ordered NbSe1.5Te0.5 in No. 187
functional: rVV10
elastic stiffness c33: 48.30 GPa
elastic stiffness c44: 5.17 GPa
Poisson's ratio νH in the Hill approximation: 0.354